When a phosphorus-on-silicon substitution complexed with the oxygen vacancy in zircon-type hafnium silicate (charge 0, spin 1/2, about Cs symmetry, nucleus: Si with 4 O at 1.62 to 1.63 Å, 3.59 Å from the atom with the most spin) is calculated with HSE06 hybrid DFT (remark: this charge is never the stable one; the isotropic part lacks core polarization), the principal ²⁹Si hyperfine value (smallest in size) is -38.1 MHz, the principal ²⁹Si hyperfine value (middle in size) is -38.3 MHz and the principal ²⁹Si hyperfine value (largest in size) is -41.5 MHz.
When a tin-on-germanium substitution complexed with the silicon vacancy in zinc-blende SiGe (No. 216) (an ordered alloy, charge 0, spin 1, about C3v symmetry, nucleus: Si with 4 Ge at 2.40 Å, 6.09 Å from the atom with the most spin, mean of 6 alike) is calculated with HSE06 hybrid DFT (remark: the ground state is unsure; probably depends on the cell's size; the isotropic part lacks core polarization), the principal ²⁹Si hyperfine value (smallest in size) is -1.65 MHz, the principal ²⁹Si hyperfine value (middle in size) is -1.77 MHz and the principal ²⁹Si hyperfine value (largest in size) is -4.49 MHz.
When a substitutional platinum dopant complexed with a substitutional tin dopant in diamond cubic silicon (No. 227) (charge +1, spin 1/2, about Cs symmetry, nucleus: Si with 3 Si at 2.34 to 2.36 Å and 1 Pt at 2.35 Å, with the most spin) is calculated with HSE06 hybrid DFT (remark: the isotropic part lacks core polarization), the principal ²⁹Si hyperfine value (smallest in size) is -36.6 MHz, the principal ²⁹Si hyperfine value (middle in size) is -37.2 MHz and the principal ²⁹Si hyperfine value (largest in size) is -119 MHz.
We ran HSE06 hybrid DFT on a carbon-on-silicon antisite complexed with a vanadium-on-silicon substitution in 4H-silicon carbide (4H polytype, charge -1, spin 1, on the quasi-cubic site of Si and the quasi-cubic site of Si, about C1 symmetry, nucleus: Si with 4 C at 1.88 to 1.92 Å, 3.03 Å from the atom with the most spin) (remark: the isotropic part lacks core polarization) and found that its principal ²⁹Si hyperfine value (smallest in size) is -14.1 MHz, its principal ²⁹Si hyperfine value (middle in size) is -14.5 MHz and its principal ²⁹Si hyperfine value (largest in size) is -16.6 MHz.
We ran HSE06 hybrid DFT on a silicon-on-boron substitution complexed with a silicon-on-boron substitution in h-boron nitride (No. 194) (at the measured lattice, charge +1, spin 1/2, about C1 symmetry, nucleus: Si with 3 N at 1.69 to 1.71 Å, part of the defect and with the most spin) (remark: the isotropic part lacks core polarization) and found that its principal ²⁹Si hyperfine value (smallest in size) is -808 MHz, its principal ²⁹Si hyperfine value (middle in size) is -809 MHz and its principal ²⁹Si hyperfine value (largest in size) is -994 MHz.
When a carbon-on-silicon substitution complexed with a potassium interstitial defect in alpha-quartz silica (charge 0, spin 1/2, about C1 symmetry, nucleus: Si with 4 O at 1.59 to 1.64 Å, 2.74 Å from the atom with the most spin) is calculated with HSE06 hybrid DFT (remark: the isotropic part lacks core polarization), the principal ²⁹Si hyperfine value (smallest in size) is -9.09 MHz, the principal ²⁹Si hyperfine value (middle in size) is -9.19 MHz and the principal ²⁹Si hyperfine value (largest in size) is -14.1 MHz.